Simulation summary

Formula & Space group & Theory & Volume [Å³ per atom] \\
\hline
CaMo2O7 & Cmme & DFT (r2SCAN) & 16 \\